## reaction Mo(acac)3* → Mo(CH3C(O)CC(CH3)O)(acac)2* + H* on Mo(110) precovered with 6.8 NH per nm², 1.75 nm² cell, acac: acetylacetonate
harmonic transition-state theory on RPBE//rev-vdW-DF2 results
remark: may be too fast, as any rise to the separated fragments isn't counted; the reactant is unbound in this method, so this means little
log10 k_f(200 °C) in s⁻¹: 11.9
log10 k_f(300 °C) in s⁻¹: 12.2
log10 k_f(400 °C) in s⁻¹: 12.4

## CH3OH(ads) → CH3O(ads) + H(ads) on acetylacetonate-covered Rh(111) (1.9 ligands/nm²), 1.57 nm² cell, acac: acetylacetonate
optB88-vdW//rev-vdW-DF2 results
remark: the same calculation in rev-vdW-DF2 missed its lab check on clean surfaces' barriers; the barrier may be too high, as the path starts above the reactants' lowest state; any barrier to entering the layer is left out
E_TS relative to the gas-phase reactant: 0.11 eV

## reaction Cu(P(CH3)3)(Cp)* → Cu(Cp)* + P(CH3)3* on Al-terminated θ-CuAl2(001) precovered with 15.9 Al per nm², 1.83 nm² surface supercell
optB88-vdW//rev-vdW-DF2 results
remark: the same calculation in rev-vdW-DF2 missed its lab check on clean surfaces' barriers; an adsorbed state may be short-lived
E_a from the adsorbed reactant: 0.38 eV

## m-zirconium(IV) oxide, technetium dopant on a zirconium site, charge -3, spin 1, about C1 symmetry, nucleus: Zr with 7 O at 2.13 to 2.30 Å and 1 Tc at 2.71 Å, 2.71 Å from the atom with the most spin
r2SCAN on HSE06 geometries results
remark: hardly checked against measurements for such a metal; this charge is never the stable one; the ground state is unsure; the isotropic part lacks core polarization; in a test radical the isotropic part was over 25% off the all-electron value
b(⁹¹Zr) (axial hf coupling, A∥ = a + 2b): 1.43 MHz

## Ru(0001)-(2×2) with 0.25 ML of O in hcp sites, O atom (in CH3O; bonded to C, and to 3 Ru of the surface) of the adsorbed product of the step MeOH → OMe* + H* (MeOH dissociates at a bond to H), adsorbed at a surface density of 0.99 × 10¹⁴ per cm²
r2SCAN ΔSCF on r2SCAN+rVV10 geometries results
remark: not checked against measurements; the product may have lower forms
core-level O 1s binding-energy shift (relative to O bonded to H and C in gaseous MeOH, after adding the adsorbate-free surface's work function): -2.53 eV
initial-state part of the O 1s shift (relative to O bonded to H and C in gaseous MeOH, after adding the adsorbate-free surface's work function): 2.40 eV
final-state (screening) part of the O 1s shift (relative to O bonded to H and C in gaseous MeOH, after adding the adsorbate-free surface's work function): -4.93 eV

## amorphous phase of In-Ga-Zn-O with 3:2:1 cation stoichiometry, Ga atom (bonded to 5 O at 1.87 to 2.15 Å), quenched, defect-free, sample ID 6
r2SCAN with semicore states results
remark: such values missed their lab check; a learned potential made the glass
C_Q(⁷¹Ga): -12.8 MHz

## amorphous GaZnO_x (Ga/Zn = 1/2), Zn atom (bonded to 4 O at 1.93 to 1.99 Å) (the higher in coupling of 2 such), quenched, defect-free, sample ID 6
LAK on r2SCAN geometries results
remark: such values missed their lab check; a learned potential made the glass
⁶⁷Zn NQCC (C_Q): 11.4 MHz

## antiferroelectric lead(II) zirconate, hafnium dopant on a lead site, site 4g, CN = 4 (O), d_avg = 2.50 Å
DD-RSH-CAM results
remark: not converged with the cell's size; spin-orbit coupling matters here, and is left out; less sure for a partly filled d or f shell
(2+/1-) defect level above the top of the valence band: 3.58 eV
(2+/1-) defect level below the bottom of the conduction band: 0.84 eV

## amorphous In-Zn oxide (In:Zn = 5:1), In atom (bonded to 5 O at 2.06 to 2.21 Å) (the lower in coupling of 2 such), defect-free, quenched sample 6
LAK on r2SCAN geometries results
remark: such values missed their lab check, which had only other elements; a learned potential made the glass
C_Q(¹¹⁵In): -206 MHz

## Si-H bond scission in SiH2(NH2)-H by HF2⁻ in aqueous solution, as a model of hydrogen-rich nitride or polysilazane, explicit solvation by 3 further H2O, 1 mol dm⁻³ etchant, by an associative mechanism
LC-ωPBE-D3(BJ)/SMD//B3LYP-D4 results
remark: this method missed its lab check; the change with temperature is unreliable; probably overstates the barrier, as another protonated group would leave first
per-bond log10 TST rate (rate in s⁻¹) for 1 M etchant at T = 80 °C: 1.8

## H_i in a-In-Mg-O (In:Mg = 5:1), 145-atom cell, configuration 6
r²SCAN results
remark: a learned potential made the glass; not checked against measurements
⟨E⟩ over all O sites minus E of the most stable configuration found, charge state +1: 1.16 eV
site-to-site energy standard deviation over all O sites, charge +1: 0.42 eV

## an O vacancy in amorphous In-Ga-Zn oxide (In:Ga:Zn = 1:4:1), mean over 7 sites with 2 Ga + 1 Zn around the O site
HSE results
remark: a learned potential made the glass; not checked against measurements
minimum activation energy for a single vacancy jump, charge state +2: 0.82 eV

## an extra Be atom in amorphous TiB2, relaxed from the largest voids, mean over sites
RPBE on r2SCAN geometries results
remark: the same calculation in r2SCAN missed its lab check; a learned potential made the glass; the glass settled further at some sites; other atoms move most in some hops; single hops understate the barrier to diffusion
single-hop diffusion barrier, easiest hop: 0.78 eV
insertion energy at the transition state of the easiest hop, with respect to bulk Be: 0.72 eV

## H-terminated Si(110) (apart from the reaction site), band of the symmetric B-Cl stretch of Cl bonded to B (mixed with the Si-B stretch of B bonded to two Cl and Si; the higher in wavenumber of 2 such; one mode per cell) at the reacting site after the step BCl3(g) → BCl2* + Cl* (at two bonded surface atoms (bare Si and bare Si)), 1.3 nm² supercell
r2SCAN+rVV10 results
remark: the product may have lower forms
average length of the bonds undergoing the stretching vibration: 1.749 Å
Cartesian interatomic force constant along the bond: 17.1 eV/Å²
weight of the assigned motion in the band: 53 %

## (0001) face of α-quartz (SiO2), originally adsorbate-free and capped by Si-O-Si bridges, with 0.7 × 10¹⁴ O atoms/cm² each replaced by 2 Cl, reaction O(surface) + 2 HCl(g) → 2 Cl(surface) + H2O(g), surface unit cell of 1.44 nm²
RPA@PBEsol//r2SCAN+rVV10 results
remark: not checked against measurements; a rebuilt layer, which a real surface needn't reach
integral reaction energy at this coverage, averaged from zero coverage: 0.21 eV

## NH2- and NH-covered beta-phase Si3N4(0001) (6.0 and 6.0 per nm², respectively), Cl atom (in Cl2Sb; bonded to Sb; one of 2 alike) of the adsorbed product of the step N-H* + SbCl3 → N-SbCl2* + HCl, adsorbed at a surface density of 0.67 × 10¹⁴ per cm²
HSE06 ΔSCF on r2SCAN+rVV10 geometries results
remark: its lab check passed, but had no case like this; the product may have lower forms; less sure, as electrons probably drifted into a level that the hole pulls down
E_B(Cl 2p3/2) (adsorbate-free surface E_vac = 0, calibrated to one experimental line): 203.20 eV

## initially bare rutile SnO2(110), after adsorbing 14.0 H per nm², removal of one surface atom as H2O(g), 1.29 nm² cell
HSE06//r2SCAN+rVV10 results
remark: not checked against measurements; a rebuilt layer, which a real surface needn't reach; an upper bound; electrons probably enter the slab's conduction band, so it's sensitive to the cell and method; sensitive to the slab's thickness
removal energy at the easiest site found, with any ligands taken from the surface: 0.66 eV

## amorphous phase of In-Ga-Zn-O with 2:3:1 cation stoichiometry, O atom (of a hydroxyl; neighbours Ga at 1.88 Å (which has 4 O), Ga at 1.95 Å (5 O); H at 1.011 Å; 1.01 Å from the defect) at interstitial H (charge +1; as a hydroxyl; nearest metals Ga at 2.3 Å, Ga at 2.5 Å, Ga at 2.5 Å, Ga at 2.9 Å and Zn at 3.0 Å), 1 eV broadening applied, energy calibrant: measured ZnO peak
LAK with a full core hole on r2SCAN geometries results
remark: not checked against measurements; a learned potential made the glass; includes a lasting rearrangement of the glass
oxygen K-edge photoabsorption cross section at peak 1 of 3: 0.61 Mb
O K-edge absorption cross section at the 2nd of 3 peaks: 1.30 Mb
O K-edge XANES intensity at the top of peak 3 of 3 (as a cross section): 1.25 Mb

## N on O's site with added H near the interface of amorphous Al2O3 on β-Ga2O3(-201), at a depth of 1.1 Å inside the β-Ga2O3, measured from interface 1
HISS results
remark: one site in one model; the passivant doesn't stay bonded at the defect; includes a wider rearrangement of the stack; the same calculation in HSE06 missed its lab check
defect transition energy (+2/0) measured upward from the top of the β-Ga2O3 valence band: 2.31 eV

## reaction Al(CH3CH(CH2)CH3)3* + Ni(tmeda)Cl2* → Al(CH3CH(CH2)CH3)3Cl* + Ni(tmeda)Cl* on Al-terminated NiAl(100), tmeda: tetramethylethylenediamine
RPBE//rev-vdW-DF2 results
remark: this method puts whole depositions too far uphill
ΔE of reaction with adsorbates at infinite separation: -0.34 eV

## cubic ordered Ga0.75Al0.25P in P-43m, niobium dopant on an aluminum site, chemically ordered alloy, elemental reservoirs (Δμ_i = 0 for all species)
HSE results
remark: a hybrid suits this metal reservoir poorly; not checked against measurements
formation energy ΔE_f with the Fermi level at the center of the bandgap: 2.01 eV
q minimizing the formation energy E_f(q) at E_F = E_g/2 above the VBM: 0.00 e
formation energy at the VBM for charge state +2: 1.23 eV
formation energy at the VBM for charge state +1: 1.34 eV
formation energy at the VBM for charge state 0: 2.01 eV
formation energy at the VBM for charge state -1: 4.25 eV

## 3C-carborundum in F-43m, iron dopant on a silicon site, 3C, charge state -1, S = 5/2, approximately T_d symmetry
DD-PBE0 on HSE06 geometries results
total carbon spin population: 0.89 electrons
total iron spin population: 3.81 electrons
total silicon spin population: 0.31 electrons

## cubic cobalt metal (Co) in Fm-3m, Mn-C pair (Mn on Co's site and interstitial C), 108-site cell, d_pair = 3.06 Å, 3 host neighbors in common, CN(C–Co) = 6
r²SCAN results
remark: not checked against measurements; r2SCAN overstates cobalt's moment
E_bind (> 0 attractive, < 0 repulsive): 0.119 eV

## amorphous phase of In-Ga-Zn-O with 4:1:1 cation stoichiometry, O atom (of a hydroxyl; neighbours In at 2.14 Å (which has 5 O), In at 2.30 Å (5 O), In at 2.34 Å (5 O); H at 0.991 Å; 0.99 Å from the defect) at an O vacancy holding two H (charge +2; as one H on metal and a hydroxyl; the missing O was bonded to 4 In; nearest metals In at 2.1 Å, In at 2.3 Å, In at 2.5 Å, In at 2.6 Å and Ga at 3.3 Å)
HSE06 ΔSCF on r2SCAN geometries results
remark: a learned potential made the glass; without the cell's charged background, about 0.2 eV higher per unit of positive charge
ΔBE(O 1s) relative to the O mean in the defect-free film: 1.79 eV